DFT results

GGA-PBEsol run on HfO2:(Sr,Nb) in the polar Pca2₁ phase, on 3.12% and 6.25% of cation sites respectively, stress-free, one quasi-random Hf29Nb2SrO64 cell, lowest unconstrained path found for polarization reversal in 32 formula units (remark: not checked against measurements) finished: energy barrier for polarization reversal = 55.9 meV per formula unit
PBEsol + non-self-consistent spin-orbit coupling on rescaled r²SCAN geometries run on HfN (Fm-3m, #225), free-standing 1.17 nm thick (111) film, 9 atomic layers, both faces Hf-terminated (remark: functionals differ widely on its moments) finished: density of states at the Fermi level = 0.764 states/(eV atom)
RPBE run on NaCl (Fm-3m), in tension along [100], other stresses relaxed finished: true stress at 1% tensile strain = 0.29 GPa, true stress at 2.5% tensile strain = 0.65 GPa, true stress at 5% tensile strain = 1.09 GPa, true stress at 7.5% tensile strain = 1.37 GPa, true stress at 8.1% tensile strain = 1.42 GPa, true stress at 8.8% tensile strain = 1.46 GPa
rev-vdW-DF2 run on amorphous SiO2 slab bearing 4.1 OH per square nanometer of surface, band of the O-H stretch of weakly hydrogen-bonded OH bonded to Si (one mode per cell) at the reacting site before the step O-H* + O-Ru(C5H5)* → (O)2Ru* + CpH (earlier: RuCp2 binds at O-H and loses Cp as CpH), 1.5 nm² cell (remark: such values missed their lab check in r2SCAN+rVV10; one small patch, and a learned potential made the glass) finished: harmonic normal-mode frequency = 3634 cm^-1
r²SCAN+rVV10 on rescaled rev-vdW-DF2 geometries run on hydrogen ingress at the (10-11) face of ruthenium, the most weakly bound atom of an adsorbed layer of 15.1 H atoms/nm² (10 per cell), with the others left on the surface, from its most stable site on the surface to that up to 2.15 Å deep (remark: not checked against measurements; the saddle leads to a state with another adatom moved) finished: overall activation barrier Ea (not ZPE-corrected) = 1.34 eV
r2SCAN meta-GGA run on a-In-Zn-O (cation ratio In:Zn = 2:1), O atom (bonded to 4 In; 3.46 Å from the defect) (the higher in shift of 2 such) at an O vacancy (charge 0; the missing O was bonded to 2 In and 1 Zn; nearest metals In at 1.5 Å, In at 1.9 Å, Zn at 2.1 Å, Zn at 3.6 Å and In at 3.6 Å) (remark: not checked against measurements; a learned potential made the glass; includes a lasting rearrangement of the glass; with the core hole its sign may differ) finished: O 1s BE shift (initial state only) vs. mean O BE of the defect-free film = 0.38 eV, change in the atom's initial-state O 1s binding energy on introducing the defect = -0.10 eV
harmonic transition-state theory on RPBE//rev-vdW-DF2 run on Ir(CH2CHCH2)(CO)3* dissociation into Ir(CO)3* and CH2CHCH2* on O-precovered Ir(211) (7.7 O/nm²), 1.82 nm² cell (remark: an adsorbed state may be short-lived; it may split as it lands; the barrier may be too high, as the path starts above the reactants' lowest state; a lower path may have been missed; may be too fast, as any rise to the separated fragments isn't counted; the reactant is unbound in this method, so this means little) finished: lg(k_fwd/s⁻¹) at 200 °C = -1.9, lg(k_fwd/s⁻¹) at 300 °C = 0.6, lg(k_fwd/s⁻¹) at 400 °C = 2.4
r²SCAN+rVV10 run on clean (-111) face of HfO2 in the monoclinic phase, W atom (in F4W; bonded to 4 F, and to 2 O of the surface) of the adsorbed product of the step WF5* → WF4* + F* (earlier: WF6 dissociates at its bond to F), coverage 0.76 per nm² (remark: the product may have lower forms) finished: shortest W–F bond = 1.84 Å, longest W–F bond = 2.25 Å, d_min(W_ads–O_surf) = 1.68 Å, largest W(adsorbate)–O(surface) bond distance = 1.85 Å, height above the topmost non-hydrogen atom of the adsorbate-free surface = 1.8 Å
HSE06 hybrid DFT run on wurtzite AlN (P6_3mc, #186), iridium incorporated on the aluminum sublattice (Ir_Al), charge 0, spin 1, about C3v symmetry, nucleus: Al with 4 N at 1.89 to 1.90 Å, 5.4 Å from the atom with the most spin, mean of 3 alike (remark: the isotropic part lacks core polarization) finished: isotropic ²⁷Al HFCC = 0.38 MHz, axial part b of the aluminum-27 hyperfine interaction (A∥ = A_iso + 2b) = 0.13 MHz
r2SCAN meta-GGA run on hexagonal SiC (4H, P6₃mc) with 3.0×10²¹ Zn atoms/cm³ occupying 6.25% of the Si positions, periodic array of neutral dopants, site beside 4 C (hexagonal), at the undoped r2SCAN lattice, site symmetry 3m, no spin-orbit coupling (remark: not checked against measurements; another form is close in energy, and other methods may prefer it; its carriers are neither clearly free nor bound; the valence band edge is ill-defined) finished: doping-induced energy shift of the lowest VBM sublevel, majority spin = -0.253 eV, spectral weight of the lowest majority-spin VBM-derived level = 54 %, dopant-induced shift ΔE of the second-lowest sublevel of the majority-spin valence-band edge = 0.587 eV, 2nd-lowest Ev sublevel spectral weight (majority spin) = 38 %
HISS run on rhombohedral LaAlO3 (R-3c, #167), nitrogen incorporated on the oxygen sublattice (N_O), net spin 1 μB at charge 0 and 0 μB at charge -1 (remark: such values missed their lab check) finished: PL band width W(0 K) for electron capture by the 0 state = 0.53 eV, PL FWHM (0 K, hole capture, initial charge -1) = 0.51 eV
HSE06 on r²SCAN geometries run on amorphous indium gallium zinc oxide with an atomic ratio of In:Ga:Zn = 3:1:1, In atom (bonded to 5 O; 2.91 Å from the defect) at interstitial H (charge +1; as a hydroxyl; nearest metals In at 2.6 Å, Ga at 2.7 Å, In at 2.7 Å, In at 2.9 Å and In at 3.0 Å) (remark: such values missed their lab check, which had only other elements; a learned potential made the glass) finished: ¹¹⁵In quadrupolar coupling constant C_Q = -198 MHz